Simulation summary

Calculations on Zr3Zn3C in Fd-3m with DFT-r2SCAN yield an interband ε2 (3 eV) of 12 and an interband ε2 (5 eV) of 10.

With DFT-r2SCAN, we obtain for ScPd<sub>6</sub>Ga<sub>2</sub> in C2/m, No. 12 an interband ε2 (0.5 eV) of 69, an interband ε2 (0.75 eV) of 48, an interband ε2 (1 eV) of 26, an interband ε2 (1.25 eV) of 19, an interband ε2 (1.5 eV) of 19 and an interband ε2 (2 eV) of 15.

Calculations on Ag<sub>2</sub>CuSnS<sub>4</sub> in I-4, No. 82 with DFT-r2SCAN yield an interband ε2 (0.5 eV) of 17, an interband ε2 (0.75 eV) of 7.3, an interband ε2 (1 eV) of 3.0, an interband ε2 (1.25 eV) of 1.3, an interband ε2 (1.5 eV) of 0.86 and an interband ε2 (2 eV) of 1.1.

With DFT-r2SCAN, we obtain for Zr<sub>2</sub>SeS<sub>2</sub> in C2/m, No. 12 an interband ε2 (0.5 eV) of 6.8, an interband ε2 (0.75 eV) of 8.0, an interband ε2 (1 eV) of 18, an interband ε2 (1.25 eV) of 19, an interband ε2 (1.5 eV) of 14 and an interband ε2 (2 eV) of 4.8.

With DFT-r2SCAN, we obtain for Ba2PtGe3 in Fmmm an interband ε2 (0.5 eV) of 32, an interband ε2 (0.75 eV) of 26, an interband ε2 (1 eV) of 21, an interband ε2 (1.25 eV) of 19, an interband ε2 (1.5 eV) of 16 and an interband ε2 (2 eV) of 8.9.

Calculations on NaCu4As2 in R-3m with DFT-r2SCAN yield an interband ε2 (0.5 eV) of 16, an interband ε2 (0.75 eV) of 13, an interband ε2 (1 eV) of 6.4, an interband ε2 (1.25 eV) of 3.5, an interband ε2 (1.5 eV) of 2.2 and an interband ε2 (2 eV) of 8.5.

With r²SCAN+rVV10, we obtain for La6Sb2PSe3 in C2/m an interband ε2 (3 eV) of 6.8 and an interband ε2 (5 eV) of 7.4.

With DFT-r2SCAN, we obtain for TiIr<sub>4</sub>Zn<sub>2</sub>Ge in P4/mmm, No. 123 an interband ε2 (0.5 eV) of 39, an interband ε2 (0.75 eV) of 28, an interband ε2 (1 eV) of 20, an interband ε2 (1.25 eV) of 17, an interband ε2 (1.5 eV) of 16 and an interband ε2 (2 eV) of 17.